GdScO3 (Pnma): calculated and measured properties

Curie-Weiss temperature: calculated: r2SCAN meta-GGA -5.9 K | expt.: -6 K (approximate, Curie-Weiss fit 1.2-80 K, magnetic susceptibility)